melt-quenched amorphous Mo50Ni25P25 was studied in DFT (r2SCAN) (remark: a learned potential made the glass), where its gravimetric density equals 8.598 g cm⁻³, its average coordination number equals 11.8, its bond length (mean) equals 2.669 angstrom and its formation energy relative to the pure elements equals -0.214 eV atom⁻¹.

Within DFT (r2SCAN), amorphous Ti55Y26Cu12Mg7 (remark: a learned potential made the glass) is found to have a gravimetric density of 4.670 g cm⁻³, an average coordination number of 11.9, a bond length (mean) of 3.067 angstrom and a formation energy relative to the pure elements of 0.129 eV atom⁻¹.

Within r2SCAN+rVV10, amorphous Bi50Ta35Zr15 oxide (remark: a learned potential made the glass) is found to have a gravimetric density of 7.790 g cm⁻³, a modulus of elasticity of 61.6 GPa, an average cation coordination number of 5.70, a bond length (mean) of 2.161 angstrom and a formation energy relative to the pure elements of -2.41 eV atom⁻¹.

glassy Si0.62La0.17B0.16Y0.05O0.905N0.603 was studied in r2SCAN+rVV10 (remark: a learned potential made the glass), where its gravimetric density equals 3.539 g cm⁻³, its modulus of elasticity equals 99.5 GPa, its average cation coordination number equals 4.47, its bond length (mean) equals 1.940 angstrom and its formation energy relative to the pure elements equals -2.30 eV atom⁻¹.

melt-quenched amorphous Co77B13Fe10 was studied in DFT (r2SCAN) (remark: a learned potential made the glass), where its gravimetric density equals 8.431 g cm⁻³, its average coordination number equals 12.5, its bond length (mean) equals 2.454 angstrom and its formation energy relative to the pure elements equals 0.0484 eV atom⁻¹.

Within r2SCAN+rVV10, glassy Hf0.85Si0.15O0.8N0.8 (remark: a learned potential made the glass) is found to have a gravimetric density of 9.199 g cm⁻³, a modulus of elasticity of 161 GPa, an average cation coordination number of 5.62, a bond length (mean) of 2.092 angstrom and a formation energy relative to the pure elements of -2.59 eV atom⁻¹.

glassy 55HfO2–45TiO2 (mol%) was studied in r2SCAN+rVV10 (remark: a learned potential made the glass), where its gravimetric density equals 7.104 g cm⁻³, its modulus of elasticity equals 130 GPa, its average cation coordination number equals 6.01, its bond length (mean) equals 2.032 angstrom and its formation energy relative to the pure elements equals -3.54 eV atom⁻¹.

Within r2SCAN+rVV10, amorphous Zr85Ba15 oxynitride with 20% N (remark: a learned potential made the glass) is found to have a gravimetric density of 5.558 g cm⁻³, a modulus of elasticity of 120 GPa, an average cation coordination number of 6.41, a bond length (mean) of 2.268 angstrom and a formation energy relative to the pure elements of -3.18 eV atom⁻¹.

Within r2SCAN+rVV10, glassy 66.7SiO2–29.3B2O3–4Li2O (mol%) (remark: a learned potential made the glass) is found to have a gravimetric density of 2.084 g cm⁻³, a modulus of elasticity of 45.0 GPa, an average cation coordination number of 3.57, a bond length (mean) of 1.549 angstrom and a formation energy relative to the pure elements of -2.76 eV atom⁻¹.

Within r2SCAN+rVV10, glassy Ge32Sb31Ga6S31 (remark: a learned potential made the glass) is found to have a gravimetric density of 4.782 g cm⁻³, a modulus of elasticity of 41.4 GPa, an average coordination number of 3.20, a bond length (mean) of 2.540 angstrom and a formation energy relative to the pure elements of -0.104 eV atom⁻¹.

Within r2SCAN+rVV10, glassy 50ZnO–26GeO2–24SiO2 (mol%) (remark: a learned potential made the glass) is found to have a gravimetric density of 4.381 g cm⁻³, a modulus of elasticity of 79.2 GPa, an average cation coordination number of 4.32, a bond length (mean) of 1.859 angstrom and a formation energy relative to the pure elements of -2.02 eV atom⁻¹.

glassy 79.2SiO2–16.7ZrO2–4.2B2O3 (mol%) was studied in r2SCAN+rVV10 (remark: a learned potential made the glass), where its gravimetric density equals 2.632 g cm⁻³, its modulus of elasticity equals 61.1 GPa, its average cation coordination number equals 4.12, its bond length (mean) equals 1.689 angstrom and its formation energy relative to the pure elements equals -3.02 eV atom⁻¹.